Crystal; Symmetry; System; observed; Method; Remark; Result
U3N5; P21/c; -; -; r2SCAN; -; "largest atomic moment 0.98 μB; magnetisation 0.30 T; lead of parallel spins over the best other order 1 meV per magnetic atom"
CaFe2O4-type NaCrTiO4; -; -; -; r2SCAN+U; -; "density 4.32 g/cm³; energy above competing phases -4 meV/atom"
IrO(OH); Pmn21; -; -; r2SCAN+rVV10; -; bulk modulus 244 GPa
rhombohedral Fe2Rh3Si (iron rhodium silicide); R-3m; -; -; r2SCAN+DMFT at 600 K with a fixed double counting; -; "magnetic ions' share of the states at the poorer edge of the gap by DMFT, taken as 0 if there is no gap or a wide band sets it 0.00 %; mean lasting moment of the Fe atoms by DMFT 2.57 μB"
orthorhombic FeAlSi2 (iron aluminum silicide); Cmcm; -; -; r2SCAN; -; volume 12.8 Å³/atom
tetragonal La2ScSi (lanthanum scandium silicide); I4/mmm; -; -; r2SCAN; the magnetic order is undecided; "largest atomic moment 0.23 μB; magnetisation 0.06 T; size of the spin polarisation at Fermi level 20 %; lead of parallel spins over the best other order 2 meV per magnetic atom"
cubic BaF2; Fm-3m; (331) surface; BaF2 (fluorite, Fm-3m): surface energy 0.28 J/m² (controlled cleavage); r2SCAN; -; surface energy 0.45 J/m2
orthorhombic InI2 (indium iodide); Pnna; -; -; DD-r2SCANH with spin-orbit coupling; -; calculated band gap 2.92 eV
tetragonal Th6Ir2O8H9; P4/m; -; -; r2SCAN+rVV10; -; "shear modulus 57 GPa; Young's modulus 152 GPa"
Ta2MoO8; Cm; -; -; r2SCAN; -; "mean voltage with Li down to 0.05 V 1.12 V; capacity for Li down to 0.05 V 732 mAh/g; change of volume with Li down to 0.05 V 59 %"
orthorhombic GeN; Pnnm; -; -; r2SCAN; -; "density 4.90 g/cm³; cohesive energy 4.37 eV/atom"
inverse perovskite Sc3AlN; -; -; -; the RPA on formation and cohesion (on r2SCAN's orbitals); -; "formation energy by the RPA -1.11 eV per atom; cohesive energy by the RPA 5.07 eV per atom"
rhombohedral Y3MnO6 (yttrium manganese oxide); R-3; -; -; r2SCAN+U; -; "largest atomic moment 4.29 μB; magnetisation 0.34 T; lead of parallel spins over the best other order 1 meV per magnetic atom"
orthorhombic Al4Ge3 (aluminum germanide); Imm2; -; -; r2SCAN; -; "density 3.58 g/cm³; energy above competing phases 48 meV/atom; cohesive energy 3.67 eV/atom; states at Fermi level 0.14 per eV per atom"
CuAl2-type Mn2B; -; -; -; PBEsol+DMFT at 600 K with a fixed double counting; -; magnetic ions' share of the states at the poorer edge of the gap by DMFT, taken as 0 if there is no gap or a wide band sets it 0.00 %
monoclinic ordered CoGe0.5Si0.5; P2_1; (110) slab, ISPIN = 1; -; r2SCAN; -; surface energy 1.67 J/m2
tetragonal intermetallic ZrCoRh2; I4/mmm; double counting: fixed, bands: r2scan, kelvin: 600; -; r2SCAN+DMFT at 600 K with a fixed double counting, paramagnetic; -; paramagnet's gap by DMFT 0.0 eV
Li3MnAl3O7; P21; -; -; r2SCAN+U; -; bulk modulus 99 GPa
orthorhombic Cs9(CN)2I7; Immm; -; -; r2SCAN; -; "density 3.50 g/cm³; energy above competing phases 45 meV/atom; cohesive energy 3.33 eV/atom"
BaSb2F12; P-1; -; -; r2SCAN+rVV10; -; bulk modulus 28 GPa
Cu2BeGeSe4; I-4; (213) surface; -; r2SCAN+rVV10; may be polar; surface energy 0.68 J/m2
monoclinic CaSiO3; P2_1/m; -; CaSiO3 (wollastonite, P-1): formation enthalpy -1630 kJ/mol (298 K, derived from reaction equilibria, phase equilibrium experiments); r2SCAN; -; formation energy -3.16 eV/atom
rhombohedral Ca5VP4 (calcium vanadium phosphide); R-3m; -; -; r2SCAN; -; magnetic moment 0.00 μB/atom
cubic Cu3Fe2O6 (copper iron oxide); Im-3m; -; -; r2SCAN+U; -; bulk modulus 120 GPa